WC predicts that Cs2Se (Fdd2, #43) (remark: doubtful: it includes the strain energy of another functional's geometry) has a ΔHf of -1.0 eV/atom.

revPBE gives InAu2Sb (P-6m2) (remark: doubtful: it includes the strain energy of another functional's geometry) a ΔHf of -0.2 eV/atom.

PBE+D3(BJ) predicts that NS3Zn (C2/m, #12) has a ΔHf of 0.1 eV/atom.

MACE-MPA-0 (machine-learned potential) predicts that ScLuAl2O6 (I-42m) has a ΔHf of -3.3 eV/atom.

PBE+U gives Cu5Mn2O6 (P-31m, #162) a ΔHf of -1.2 eV/atom.

LAK predicts that HfWN2 (C2/m) (remark: doubtful: it includes the strain energy of another functional's geometry) has a ΔHf of -0.8 eV/atom.

rev-vdW-DF2 predicts that Ge2SbAlSe5 (P3m1) has a ΔHf of -0.4 eV/atom.

AM05 gives Fe4PtNi2 (R-3m) (remark: doubtful: it includes the strain energy of another functional's geometry) a ΔHf of 0.1 eV/atom.